Simulation summary

Hg_Ge in rutile GeO2 (lowest-energy configuration for each charge state) was studied in HSE06 hybrid DFT (remark: the supercell may bias an open shell's anisotropy; it may have changed its form; not checked against measurements), where its defect level E(0/-1) − Ev, (001) biaxial strain of -2% equals 1.810 eV.